We ran HSE06 hybrid DFT on a nearest-neighbor Ni_{i}–Al_{Si} pair in diamond cubic silicon (minimum-energy configuration at every charge state) and found that its transition level above the valence band top at a hydrostatic volume change of -1.5% (0/-1) is 0.691 eV, its transition level above the valence band top at a hydrostatic volume change of +1.5% (0/-1) is 0.736 eV, its transition level above the valence band top at -2% biaxial strain in the (001) plane in the most favourable orientation (0/-1) is 0.624 eV, its transition level above the valence band top at +2% biaxial strain in the (001) plane in the most favourable orientation (0/-1) is 0.600 eV, its transition level above the valence band top at -1% strain under uniaxial stress along [110] in the most favourable orientation (0/-1) is 0.656 eV and its transition level above the valence band top at +1% strain under uniaxial stress along [110] in the most favourable orientation (0/-1) is 0.687 eV.